Computed values

crystal	system	method	remark	ΔΦ_Bn (doped − undoped) [eV]
substitutional Ga on the Ge/Si site at the PtSi(110)/Si0.5Ge0.5(111) interface	1.25×10¹⁴ cm⁻²	HSE06	the Fermi level reaches a band edge; an idealized interface; the same calculation in r2SCAN failed its lab check	-0.02
substitutional P on the Si site at the Mo(110)/4H-SiC(0001) interface	1.22×10¹⁴ cm⁻²	r2SCAN	a lone dopant may differ; an idealized interface; this method failed its lab check on Si and Ge	-0.09
Pt(001)/GaN(0001) interface with Zn on the Ga site	1.42×10¹⁴ cm⁻²	r2SCAN	a lone dopant may differ; an idealized interface; this method failed its lab check on Si and Ge	0.16
Bi-for-Si substitution at the C49-TiSi2(131)//Si(111) interface	1.3×10¹⁴ cm⁻²	r2SCAN	an idealized interface; this method failed its lab check	-0.15
C in place of Ge at the interface of NiGe(101) on Ge(111)	1.79×10¹⁴ per cm²	HSE06	another sort of site lies lower; a coarse k-mesh; a lone dopant may differ; an idealized interface; the same calculation in r2SCAN failed its lab check	0.13
Al_Ge at the NiGe(101)/Ge(111) interface	1.79×10¹⁴ cm⁻²	HSE06	a coarse k-mesh; an idealized interface; the same calculation in r2SCAN failed its lab check	0.05
Zn in place of Ga or In at the interface of TiN(001) on In0.5Ga0.5As(001)	1.44×10¹⁴ per cm²	HSE06	the Fermi level reaches a band edge; includes band bending; a coarse k-mesh; an idealized interface; the same calculation in r2SCAN failed its lab check on Si and Ge	0.97
Pd_Ti substitutional defect at the interface between TiSi(010) and Si(110)	1.59×10¹⁴ cm⁻²	r2SCAN	another sort of site lies lower; a nearly equal site gives another shift; an idealized interface; this method failed its lab check	-0.01
substitutional Al on the Si site at the Ti(0001)/4H-SiC(0001) interface	0.76×10¹⁴ cm⁻²	r2SCAN	an idealized interface; this method failed its lab check on Si and Ge	0.32
chlorine on an interstitial interface site of a NiGe(212) film on Ge(001)	0.78×10¹⁴ cm⁻²	r2SCAN	another sort of site lies lower; the Fermi level reaches a band edge; an idealized interface; this method failed its lab check	-0.07
Pt_Co at the CoSi2(110)/Si(110) interface	1.59×10¹⁴ cm⁻²	r2SCAN	an idealized interface; this method failed its lab check	-0.01
N in place of C at the interface of Ti(0001) on 4H-SiC(0001)	3.05×10¹⁴ per cm²	HSE06	carriers limit the shift; an idealized interface; the same calculation in r2SCAN failed its lab check on Si and Ge	-0.46
Si→Sb substitution at the CoSi2/Si(111) interface (type B)	0.65×10¹⁴ cm⁻²	r2SCAN	an idealized interface; this method failed its lab check	-0.13
Ge_Si at the ZrSi2(010)/Si(001) interface	1.69×10¹⁴ cm⁻²	r2SCAN	an idealized interface; this method failed its lab check	-0.01
Pt(001)/GaN(0001) interface with S on the N site	1.42×10¹⁴ cm⁻²	HSE06	a coarse k-mesh; a lone dopant may differ; an idealized interface; the same calculation in r2SCAN failed its lab check on Si and Ge	-0.23
Se_Si at the NiSi(212)/Si(001) interface	0.56×10¹⁴ cm⁻²	r2SCAN	an idealized interface; this method failed its lab check	-0.10
As_Si at the IrSi(001)/Si(111) interface	1.3×10¹⁴ cm⁻²	r2SCAN	an idealized interface; this method failed its lab check	-0.49
Zn in place of Ga at the interface of Pd(001) on GaAs(001)	0.78×10¹⁴ per cm²	r2SCAN	an idealized interface; this method failed its lab check on Si and Ge	0.16
Sn_Si at the TiSi(010)/Si(110) interface	1.59×10¹⁴ cm⁻²	HSE06	an idealized interface; the same calculation in r2SCAN failed its lab check	0.08
Sn in place of Ge at the interface of TiGe2(010) on Ge(001)	1.24×10¹⁴ per cm²	r2SCAN	the Fermi level reaches a band edge; an idealized interface; this method failed its lab check	0.02
Bi_Ge substitutional impurity at the NiGe(001)∥Ge(001) interface	1.03×10¹⁴ cm⁻²	HSE06	the Fermi level reaches a band edge; a coarse k-mesh; an idealized interface; the same calculation in r2SCAN failed its lab check	-0.04
Ir_Ni at the NiSi(001)/Si(001) interface	0.56×10¹⁴ cm⁻²	r2SCAN	an idealized interface; this method failed its lab check	0.00
Ge in place of Si at the interface of CoSi2(001) on Si(001), sevenfold	1.69×10¹⁴ per cm²	HSE06	an idealized interface; the same calculation in r2SCAN failed its lab check	0.00
nitrogen replacing silicon at the interface of C54 TiSi2(010) on Si(001)	0.67×10¹⁴ cm⁻²	r2SCAN	another sort of site lies lower; a nearly equal site gives another shift; an idealized interface; this method failed its lab check	0.15